DFT results

fergusonite LaNbO4 (110) surface (space group C2/c), terminated by La over O, from the bulk band edges by DFT (r2SCAN) -> ionization potential 5.34 eV
Ti5CuSb2 (space group I4/mcm), (110) surface, ending in half a plane of Ti2Sb2 over 2 Ti by DFT (r2SCAN) -> tensile surface stress averaged over directions 2.4 N/m
Mg2SeS (space group R-3m), F incorporated on the Se sublattice by hybrid DFT (HSE06) -> transition level above valence band (+1/0) 2.88 eV, transition level below conduction band (+1/0) 0.02 eV
TbTaO4 (space group C2/c), Co incorporated on the Ta sublattice by r2SCAN with HSE06 band edges -> zero phonon line (electron capture at charge -1) 3.26 eV, relaxation energy (electron capture at charge -1) 0.89 eV, mean phonon energy (electron capture at charge -1) 67 meV, lower bound on the Huang Rhys factor (electron capture at charge -1) 13.2, classical barrier to nonradiative capture (electron capture at charge -1) 1.58 eV, emission peak if radiative (electron capture at charge -1) 2.37 eV
Pd(IO3)2 (space group Pbca), interstitial Li, Δμ from equilibrium with the host's decomposition products by r2SCAN+rVV10 with HSE06 band edges (remark: further charges may be stable) -> formation energy with Fermi level in mid gap 1.85 eV
zinc blende InP (space group F-43m), migration of the Sc_{In}–Vac_{In} pair, charge state -3 by hybrid DFT (HSE06) -> migration barrier (in all three dimensions) 1.68 eV, top of the highest hop in which the guest moves 0.83 eV
LuNiSn4 (010) surface (space group Cmmm), terminated by a half layer of Sn over Ni and, on the other side, terminated by a half layer of Sn over Lu by DFT (r2SCAN) -> mean surface energy 0.80 J/m², mean tensile surface stress averaged over directions 1.9 N/m
YB3O6 (space group Ibam), O vacancy defect, on the crystallographic 16k site with (x, y, z) = (0.15, 0.4, 0.15) by hybrid DFT (HSE06) -> transition level above valence band (+2/0) 3.45 eV, transition level below conduction band (+2/0) 3.48 eV, transition level above valence band (0/-1) 6.08 eV, transition level below conduction band (0/-1) 0.85 eV, transition level above valence band (-1/-2) 6.41 eV, transition level below conduction band (-1/-2) 0.52 eV
ThNBr (space group P4/nmm), N interstitial by hybrid DFT (HSE06) (remark: further charges may be stable) -> transition level above valence band (+5/+3) 0.10 eV, transition level below conduction band (+5/+3) 3.52 eV, transition level above valence band (+3/+1) 1.16 eV, transition level below conduction band (+3/+1) 2.46 eV, transition level above valence band (+1/-1) 1.43 eV, transition level below conduction band (+1/-1) 2.20 eV
Cu2HgGeSeS3 (space group Cm), Al on Ge's site by hybrid DFT (HSE06) -> transition level above valence band (0/-1) 0.04 eV, transition level below conduction band (0/-1) 0.90 eV
Heusler Co2VAl (111) surface, terminated by V over Co by DFT (r2SCAN) -> work function 3.39 eV
Mn3Co4Ga (101) surface (space group I4/mmm), terminated by Co over Mn, Co and Mn and, on the other side, terminated by Ga over Co by DFT (r2SCAN) -> mean surface energy 2.46 J/m², mean tensile surface stress averaged over directions -0.8 N/m
Si2ON2 (space group Cmc21), interstitial Au by DD-RSH-CAM (remark: further charges may be stable) -> zero phonon line (hole capture at charge 0) 4.83 eV, relaxation energy (hole capture at charge 0) 1.04 eV, mean phonon energy (hole capture at charge 0) 71 meV, lower bound on the Huang Rhys factor (hole capture at charge 0) 14.7, classical barrier to nonradiative capture (hole capture at charge 0) 3.44 eV, emission peak if radiative (hole capture at charge 0) 3.79 eV
ordered zinc blende InGaAs2, Ca_{i} diffusion, charge state +2 by RPA+ on HSE06's orbitals (remark: The program warned of gap_may_close) -> migration barrier (within the (0 0 1) plane) 1.26 eV
SrGa2As2 (space group P2/m), Te on As's site, site 2n at 0.26 0.5 0.53 by hybrid DFT (HSE06) -> transition level above valence band (+1/0) 0.83 eV, transition level below conduction band (+1/0) 0.00 eV
WGe2 (space group Pnma), dilute La solute by DFT (r2SCAN) (remark: it replaces W; with a chemical potential of 0.0 eV for the replaced atom) -> heat of solution from its element 2.39 eV
ScCoC2 (100) surface (space group P4/nmm), terminated by ScCoC2 over ScCoC2 by DFT (r2SCAN) -> work function 3.91 eV
Ba5Nb2O10 (space group Cmc21), (010) surface, ending in O over 2 Ba and O, from the bulk band edges by hybrid DFT (HSE06) -> electron affinity 0.20 eV
NbS (space group P-6m2), dilute Ca incorporated on the Nb sublattice by DFT (r2SCAN) -> heat of solution at saturation 1.52 eV, change of volume 9.3 Å³ per solute atom
Ba4MnGa2S6F4 (space group Cmce) by DFT (r2SCAN) -> nearest neighbours (Ga–S) 2.24 Å, nearest neighbours (Mn–S) 2.61 Å, nearest neighbours (Ba–F) 2.64 Å
Mg3Au (10-10) surface (space group P63/mmc), terminated by a half layer of Mg over Mg2Au by DFT (r2SCAN) -> surface energy 0.94 J/m²
fluorite-type CaF2 (space group Fm-3m), B_{i} diffusion, charge state +3 by hybrid DFT (HSE06) (remark: 1 of the search's elastic bands or relaxations gave no result, which could hide a lower path) -> migration barrier (in all three dimensions) 0.85 eV
Y2V2O7 (010) surface (space group P-1), terminated by O over O and YV by r2SCAN+U -> tensile surface stress averaged over directions 0.1 N/m
4H-SiC (space group P63mc), Si on C's site next to interstitial C by hybrid DFT (HSE06) (remark: Si_C–C_i(+2) has rearranged away from the named sites) -> metastable transition level above valence band (+3/+2) 0.86 eV, metastable transition level below conduction band (+3/+2) 2.28 eV, metastable transition level above valence band (+2/+1) 2.66 eV, metastable transition level below conduction band (+2/+1) 0.48 eV